Calculated properties

1. ZrCuAl (P63/mmc): HSE06 (remark: doubtful: it includes the strain energy of another functional's geometry) E<sub>form</sub> -0.4 eV/atom
2. monoclinic AgAu<sub>2</sub>TeSe<sub>3</sub>I (Cm, No. 8), +3% uniaxial strain along [001], other dimensions held: r2SCAN average nearest-neighbor distance 2.563 angstrom, shortest Au nearest-neighbour distance 2.466 angstrom, largest Au–ligand distance in the first coordination shell 3.415 angstrom
3. tetragonal V<sub>2</sub>Se (P4/nmm, No. 129), on the lattice of V2Te: r2SCAN+rVV10 mean density of states in a window of roughly ±0.2 eV centred on E<sub>F</sub> 0.839 states/eV per atom
4. AgAsSe2 (R3m), on the lattice of NaAsSe2: HSE06 calculated band gap E<sub>g</sub> 0.5 eV [experimental value: unstrained AgAsSe2 (rocksalt (B1), Fm-3m): band gap 0.9 eV]